Li5CuO2S (P4/mmm) was studied in DFT-r2SCAN, where its enthalpy of formation equals -1.57 eV atom⁻¹.
Sr2LuTaO6 (R-3) was studied in DFT-r2SCAN, where its enthalpy of formation equals -3.47 eV atom⁻¹.